CuI (space group F$\bar{4}$3m), [100] tensile deformation with full transverse and shear relaxation
functional: DFT (r2SCAN)
remark: past the first instability in r2SCAN
interatomic distance of the most elongated Cu-I neighbor pair at 45% strain in tension: 2.903 Å
interatomic distance of the most elongated Cu-I neighbor pair at 47.5% strain in tension: 2.929 Å
interatomic distance of the most elongated Cu-I neighbor pair at 50% strain in tension: 2.956 Å
interatomic distance of the most elongated Cu-I neighbor pair at 52.5% strain in tension: 2.984 Å
interatomic distance of the most elongated Cu-I neighbor pair at 55% strain in tension: 3.012 Å
interatomic distance of the most elongated Cu-I neighbor pair at 57.5% strain in tension: 3.041 Å